First-principles data

With harmonic transition-state theory on RPBE//rev-vdW-DF2, we obtain for the reaction Rh(acac)(CO)2* → Rh(acac)(CO)* + CO* on Rh(211) precovered with 1.7 acac per nm² (1.78 nm² cell, acac: acetylacetonate) (remark: any barrier to entering the layer is left out; may be too fast, as any rise to the separated fragments isn't counted) a log10 of the reactive sticking coefficient at 300 °C, neglecting site blocking by the layer of -9.3.
With harmonic transition-state theory on r2SCAN+rVV10//rev-vdW-DF2, we obtain for the reaction Ir(MeCp)(cod)* → Ir(MeCp)* + cod* on Ir(211) precovered with 7.7 O per nm² (1.82 nm² cell, cod: 1,5-cyclooctadiene) (remark: the same calculation in rev-vdW-DF2 missed its lab check on clean surfaces' barriers; DFT didn't follow the whole path; may be too fast, as any rise to the separated fragments isn't counted) a log10 of the reactive sticking coefficient at 300 °C, neglecting site blocking by the layer of 0.0.
Calculations on the reaction SiH2I2* → SiHI2* + H* on Ni/Si-terminated NiSi(111) precovered with 5.2 I per nm² (1.16 nm² cell) with harmonic transition-state theory on r2SCAN+rVV10//rev-vdW-DF2 (remark: the same calculation in rev-vdW-DF2 missed its lab check on clean surfaces' barriers; the layer rearranges into a higher form than its reference, and a lower one may exist) yield a log10 of the reactive sticking coefficient at 300 °C, neglecting site blocking by the layer of -7.9.
Calculations on the reaction Ru(cymene)(chd)* → Ru(chd)* + cymene* on Ru(10-15) precovered with 0.6 cymene per nm² (1.69 nm² cell, chd: 1,3-cyclohexadiene, cymene: p-cymene) with harmonic transition-state theory on optB88-vdW//rev-vdW-DF2 (remark: the same calculation in rev-vdW-DF2 missed its lab check on clean surfaces' barriers; the barrier may be far too high, as the path may not begin at the reactant's lowest pose; the search may have missed a lower arrangement of the layer; may be too fast, as any rise to the separated fragments isn't counted) yield a log10 of the reactive sticking coefficient at 300 °C, neglecting site blocking by the layer of 0.0.
Calculations on the reaction AlH3(N(CH3)3)* → AlH2(N(CH3)3)* + H* on Al-terminated θ-CuAl2(001) precovered with 21.9 Cu per nm² (in-plane cell area 1.46 nm²) with harmonic transition-state theory on RPBE//rev-vdW-DF2 (remark: the layer has a lower arrangement that the search missed; the surface itself rearranges; counts from the reactant's rearranged layer; the layer is metastable; may be too fast, as any rise to the separated fragments isn't counted) yield a reactive sticking coefficient at 300 °C (log10) of 0.0.
With harmonic transition-state theory on optB88-vdW//rev-vdW-DF2, we obtain for the reaction Co(CO)3(NO)* → Co(CO)3* + NO* on Co/Si-terminated CoSi(100) precovered with 20.5 Co per nm² (1.17 nm² cell) (remark: the same calculation in rev-vdW-DF2 missed its lab check on clean surfaces' barriers; may be too fast, as any rise to the separated fragments isn't counted) a reactive sticking coefficient at 300 °C (log10) of 0.0.
With harmonic transition-state theory on RPBE//rev-vdW-DF2, we obtain for Br transfer to the surface (MoBr4* → MoBr3* + Br*) on the Si-terminated Mo3Si(110) slab with a preadsorbed Cl layer of 7.4 atoms nm⁻² (in-plane cell area 1.35 nm²) (remark: the layer rearranges into a higher form than its reference, and a lower one may exist; any barrier to entering the layer is left out; may be too fast, as any rise to the separated fragments isn't counted) a log10 of the reactive sticking coefficient at 300 °C, neglecting site blocking by the layer of -14.1.
Calculations on H transfer to the surface (Co(CH2CHCH2)(CO)3* → Co(CH2CHCH)(CO)3* + H*) on the Si-terminated CoSi2(111) slab with a preadsorbed Co layer of 6.1 atoms nm⁻² (in-plane cell area 1.49 nm²) with harmonic transition-state theory on r2SCAN+rVV10//rev-vdW-DF2 (remark: the same calculation in rev-vdW-DF2 missed its lab check on clean surfaces' barriers; may include the slab's own magnetism; may be too fast, as any rise to the separated fragments isn't counted; further bonds break past the saddle) yield a reactive sticking coefficient at 300 °C (log10) of 0.0.
Calculations on the reaction SiH3Cl* → SiH2Cl* + H* on Si-terminated NiSi2(111) precovered with 7.8 CO per nm² (1.15 nm² cell) with harmonic transition-state theory on r2SCAN+rVV10//rev-vdW-DF2 (remark: the same calculation in rev-vdW-DF2 missed its lab check on clean surfaces' barriers; the layer has a lower arrangement that the search missed; the surface itself rearranges; counts from the reactant's rearranged layer; the layer is metastable) yield a log10 of the reactive sticking coefficient at 300 °C, neglecting site blocking by the layer of -8.2.
With harmonic transition-state theory on r2SCAN+rVV10//rev-vdW-DF2, we obtain for the decomposition of *(CH3)2NNH2 to *N(CH3)2 and *NH2 on CO-modified Mo(110) (CO coverage 10.7 nm⁻²) (in-plane cell area 1.12 nm²) (remark: the same calculation in rev-vdW-DF2 missed its lab check on clean surfaces' barriers; any barrier to entering the layer is left out; may be too fast, as any rise to the separated fragments isn't counted) a log10 of the reactive sticking coefficient at 300 °C, neglecting site blocking by the layer of -0.9.
Calculations on the fragmentation of surface-bound AlH(CH3)2 into AlH(CH3) and CH3 adsorbates on Al-terminated Al3Ti(110) after preadsorption of 15.0 × 10¹⁴ F atoms/cm² (in-plane cell area 1.4 nm²) with harmonic transition-state theory on RPBE//rev-vdW-DF2 (remark: the layer has a lower arrangement that the search missed; the barrier may be too high, as the path starts above the reactants' lowest state; the saddle has no imaginary mode on a rigid slab; the surface itself rearranges; the layer rearranges into a higher form than its reference, and a lower one may exist; may include a further rebuilding of the surface; the saddle is mainly another motion than the bond's breaking) yield a log10 of the reactive sticking coefficient at 300 °C, neglecting site blocking by the layer of -19.8.
With harmonic transition-state theory on optB88-vdW//rev-vdW-DF2, we obtain for the reaction AlI3* → AlI2* + I* on Al/Rh-terminated RhAl(110) precovered with 4.9 I per nm² (1.01 nm² cell) (remark: the same calculation in rev-vdW-DF2 missed its lab check on clean surfaces' barriers; the barrier may be too high, as the path starts above the reactants' lowest state; any barrier to entering the layer is left out; no saddle, and the path may rise further; may be too fast, as any rise to the separated fragments isn't counted) a log10 of the reactive sticking coefficient at 300 °C, neglecting site blocking by the layer of -3.5.
Calculations on the reaction SiH2Cl2* → SiH2Cl* + Cl* on Si-terminated TaSi2(10-12) precovered with 17.7 Ta per nm² (1.53 nm² cell) with harmonic transition-state theory on RPBE//rev-vdW-DF2 (remark: the layer has a lower arrangement that the search missed; the surface itself rearranges; further bonds break past the saddle) yield a reactive sticking coefficient at 300 °C (log10) of 0.0.
Calculations on the reaction Si2H6* → SiH3SiH2* + H* on Ru/Si-terminated CsCl-type RuSi(110) precovered with 14.4 Si per nm² (0.97 nm² cell) with harmonic transition-state theory on RPBE//rev-vdW-DF2 yield a reactive sticking coefficient at 300 °C (log10) of -12.1.
With harmonic transition-state theory on RPBE//rev-vdW-DF2, we obtain for the reaction Sc(Me-amd)Cp2* → Sc(CH3NC(CH3)NCH2)Cp2* + H* on Al/Sc-terminated Al3Sc(111) precovered with 6.9 H per nm² (2.03 nm² cell, Me-amd: N,N'-dimethylacetamidinate) (remark: the search may have missed a lower arrangement of the layer; may be too fast, as any rise to the separated fragments isn't counted) a log10 of the reactive sticking coefficient at 300 °C, neglecting site blocking by the layer of -21.7.
Calculations on the reaction Ti(CH3)Cl3* → Ti(CH3)Cl2* + Cl* on Al-terminated γ-TiAl(110) precovered with 6.6 C2H5 per nm² (in-plane cell area 1.37 nm²) with harmonic transition-state theory on r2SCAN+rVV10//rev-vdW-DF2 (remark: the same calculation in rev-vdW-DF2 missed its lab check on clean surfaces' barriers; the barrier may be far too high, as the path may not begin at the reactant's lowest pose; the surface itself rearranges; the layer rearranges into a higher form than its reference, and a lower one may exist; may include a further rebuilding of the surface; the barrier may be far too high, as the top wasn't joined to the reactant; no saddle, as the path falls straight to the products; the slab's lower magnetic state isn't used; may be too fast, as any rise to the separated fragments isn't counted) yield a log10 of the reactive sticking coefficient at 300 °C, neglecting site blocking by the layer of -17.0.